First-principles data

At the DFT (LDA) level, wurtzite CdS (remark: doubtful) shows an orientationally averaged electronic relative permittivity ε_r,∞ of 6.640 and an orientationally averaged refractive index in the long-wavelength limit of 2.577. Measurements on CdS (P63mc) find an electronic permittivity of 5.24 and a refractive index of 2.529 (wurtzite).